Calculated properties

PBEsol gives a substitutional Cu impurity at the Cr site (Cu_{Cr}) in trigonal VW4CrN6 in P3m1, no. 156 (1 in 4) a density of states within about 0.4 eV of the Fermi level of 0.486 states/eV per atom, a spin polarisation near the Fermi level of 1.39 %, a net spin moment of the cell of 2.2 μB and a largest spin moment on one atom of 0.602 μB.
PBEsol predicts that a substitutional As impurity at the P site (As_{P}) in tetragonal CaRuFeP2 in I-4m2, no. 119 (1 in 10) has a density of states within about 0.4 eV of the Fermi level of 0.448 states/eV per atom.
PBEsol gives a substitutional In impurity at the Si site (In_{Si}) in cubic Au2Si in Fm-3m, no. 225 (1 in 16) a density of states within about 0.4 eV of the Fermi level of 0.366 states/eV per atom.
r2SCAN+D3(BJ) gives neutral antisite Zr on the Hf sublattice (Zr_{Hf}) (site 1 of 2) in monoclinic Hf2ZrTaS8 in P2/m, no. 10 (24-atom cell) a density of states within about 0.4 eV of the Fermi level of 0.279 states/eV per atom.
r2SCAN gives a substitutional Ge impurity at the In site (Ge_{In}) in hexagonal InBi in P-6m2, no. 187 (1 in 18) (remark: doubtful: the cells may differ in a second way, such as a distortion that only some of them made, so their differences needn't come from the stated change) a density of states within about 0.4 eV of the Fermi level of 0.480 states/eV per atom.
r2SCAN+SOC predicts that tetragonal Hf2Zr2Pt3Au in I4mm, no. 107 has a density of states within about 0.4 eV of the Fermi level of 0.807 states/eV per atom and an energy of mixing from HfZrAu2 and HfZrPt2 in the P4mm structure of 19.97 meV/atom.
r2SCAN gives a substitutional Ga impurity at the Ge site (Ga_{Ge}) in tetragonal Mg2Rh5B2Ge in P4/mbm, no. 127 (1 in 4) a density of states within about 0.4 eV of the Fermi level of 0.221 states/eV per atom.
HSE06 predicts that a substitutional N impurity at the C site (N_{C}) in hexagonal V4ZnGeC2 in P-6m2, no. 187 (1 in 8) has a density of states within about 0.4 eV of the Fermi level of 0.434 states/eV per atom.
HSE06 gives the neutral In vacancy (V_{In}) (site 1 of 3) in monoclinic SrPd6In6 in C2/m, no. 12 (26-atom cell) a density of states within about 0.4 eV of the Fermi level of 0.372 states/eV per atom.
vdW-DF3-opt2 gives tetragonal La3Cu in P4/mmm, no. 123 a density of states within about 0.4 eV of the Fermi level of 1.236 states/eV per atom.
HSE06 gives a neutral Ta vacancy in TaZnAl2 in P4/mmm (32-atom cell) a density of states within about 0.4 eV of the Fermi level of 0.242 states/eV per atom.
LDA predicts that neutral antisite Hf on the Ni sublattice (Hf_{Ni}) in tetragonal Hf2RhNiCu2Al2 in P-4m2, no. 115 (32-atom cell) has a density of states within about 0.4 eV of the Fermi level of 0.619 states/eV per atom.
TM predicts that PuGa2 in Fd-3m has a density of states within about 0.4 eV of the Fermi level of 1.396 states/eV per atom, a spin polarisation near the Fermi level of 69.42 % and a largest spin moment on one atom of 5.247 μB.
LDA predicts that Ga substituting for Pt in L12 Pt3Ag in Pm-3m (8.33% Ga) has a density of states within about 0.4 eV of the Fermi level of 0.844 states/eV per atom.
HISS predicts that triclinic Ca10LiIn in P-1, no. 2 (remark: doubtful) has a density of states within about 0.4 eV of the Fermi level of 0.770 states/eV per atom.
TASK gives a substitutional P impurity at the Pt site (P_{Pt}) in trigonal PtTe2 in P-3m1, no. 164 (1 in 9) (remark: doubtful) a density of states within about 0.4 eV of the Fermi level of 0.326 states/eV per atom.
HISS gives neutral antisite Sb on the Pd sublattice (Sb_{Pd}) (site 3 of 3) in tetragonal La2Pd4Sb3As in P-4m2, no. 115 (30-atom cell) a density of states within about 0.4 eV of the Fermi level of 0.333 states/eV per atom.
PBEsol predicts that orthorhombic MnFe8Pt3 in Cmmm, no. 65 (remark: not the ground state) has a density of states within about 0.4 eV of the Fermi level of 1.305 states/eV per atom, a spin polarisation near the Fermi level of -16.63 % and a largest spin moment on one atom of 3.026 μB.
HSE06 gives neutral antisite Ir on the Si sublattice (Ir_{Si}) in tetragonal Ir3NiSi2 in P-4m2, no. 115 (24-atom cell) a density of states within about 0.4 eV of the Fermi level of 0.430 states/eV per atom.
LDA predicts that monoclinic La6GeBi2Te3 in C2/m, no. 12 has a density of states within about 0.4 eV of the Fermi level of 0.353 states/eV per atom.
PBEsol gives famatinite (Cu3SbS4) a density of states within about 0.4 eV of the Fermi level of 0.324 states/eV per atom.
r2SCAN+SOC predicts that neutral antisite Ge on the Pt sublattice (Ge_{Pt}) (next to 3 Ge, 5 Pt and 2 Si) in monoclinic ordered Pt3Ge1.5Si0.5 in C2/m, no. 12 (30-atom cell) has a density of states within about 0.4 eV of the Fermi level of 0.335 states/eV per atom.
PBEsol predicts that Ru2Co in P-3m1 has a density of states within about 0.4 eV of the Fermi level of 1.314 states/eV per atom, a spin polarisation near the Fermi level of -4.01 % and a largest spin moment on one atom of 0.866 μB.
r2SCAN+D3(BJ)-ATM gives a substitutional Ti impurity at the Al site (Ti_{Al}) in B2 PdAl (1 in 16) a density of states within about 0.4 eV of the Fermi level of 0.391 states/eV per atom.
HSE06 predicts that a neutral Ge-on-Si antisite in La2Fe2GeSi in P4mm (24-atom cell) has a density of states within about 0.4 eV of the Fermi level of 0.642 states/eV per atom.
HSE06 predicts that orthorhombic Ti4CoIr3 in Cmmm, no. 65 has a density of states within about 0.4 eV of the Fermi level of 0.584 states/eV per atom, a spin polarisation near the Fermi level of 10.28 % and a largest spin moment on one atom of 1.915 μB.
r2SCAN predicts that a substitutional Mg impurity at the W site (Mg_{W}) in hexagonal WC (6.25% Mg) has a density of states within about 0.4 eV of the Fermi level of 0.280 states/eV per atom.
LDA predicts that tetragonal MnCoPd3Ni3 in P4mm, no. 99 has a density of states within about 0.4 eV of the Fermi level of 1.276 states/eV per atom, a spin polarisation near the Fermi level of -45.75 % and a largest spin moment on one atom of 3.335 μB.
r2SCAN+SOC predicts that W substituting for Mo (next to 2 Mo and 6 V) in V3Mo4 in R-3 (1 in 16) has a density of states within about 0.4 eV of the Fermi level of 0.719 states/eV per atom.
PBEsol gives a neutral Sn vacancy in TaSn2 in P3112 (27-atom cell) a density of states within about 0.4 eV of the Fermi level of 0.430 states/eV per atom.
r2SCAN gives orthorhombic Y7Pd2Se2 in Imm2, no. 44 a density of states within about 0.4 eV of the Fermi level of 0.828 states/eV per atom.
PBEsol predicts that VNi in Pnma has a density of states within about 0.4 eV of the Fermi level of 1.034 states/eV per atom.